Simulation summary

- SbIF2 (Pmn21): HSE06 calculated energy band gap 2.81 eV
- ordered Hg0.5Zn0.5Te0.25Se0.75 (C2): HSE06 calculated energy band gap 0.93 eV
- Cs3Ga7Ge6As4 (F-43m): HSE06 calculated energy band gap 0.16 eV
- Rb4KCuO3 (Immm): r²SCAN+rVV10 calculated energy band gap 1.50 eV
- Bi25BO40 (P23): HSE06 calculated energy band gap 1.87 eV
- MgSi2O5 (Pbcn): PBE0 calculated energy band gap 7.18 eV
- Rb2Zn2O3 (P21/c): HSE06 calculated energy band gap 3.05 eV
- La7PmBi7IO32 (P1): r2SCAN (remark: 4f levels left out) calculated energy band gap 0.78 eV
- WTeO6 (R-3): r²SCAN+rVV10 calculated energy band gap 2.49 eV
- La8Mo7O24 (P-1): r²SCAN+U calculated energy band gap 1.39 eV
- Sr2IrTaO6 (P21/c): HSE06 calculated energy band gap 3.17 eV
- Be7C2N2 (Fd-3m): r2SCAN calculated energy band gap 1.86 eV
- Tb2Pd2Sn (P4/mbm): r2SCAN (remark: 4f levels left out) calculated energy band gap 0.00 eV
- Ba4Sr4Bi3SbTe2 (C2): HSE06 calculated energy band gap 1.62 eV
- Yb2Si5N8 (Cc): HSE06 calculated energy band gap 2.16 eV
- Sr4Bi2O (P21/c): HSE06 with spin-orbit coupling calculated energy band gap 0.58 eV
- ordered CdSn0.5Si0.5As2 (I-4): r²SCANh calculated energy band gap 1.00 eV
- CaCu2O2 (I41/amd): HSE06 calculated energy band gap 2.75 eV
- Zn8PtTe7 (F-43m): HSE06 calculated energy band gap 1.25 eV
- Ti6WN8 (Fm-3m): r2SCAN calculated energy band gap 0.00 eV
- Bi2CuO6 (I4/m): HSE06 calculated energy band gap 1.21 eV
- Zn2Ni(BF4)2F6 (R-3): HSE06 calculated energy band gap 3.25 eV
- barium ferrate (Pnma): HSE06 calculated energy band gap 3.41 eV
- Cu4TiTe4 (P-43m): HSE06 calculated energy band gap 1.67 eV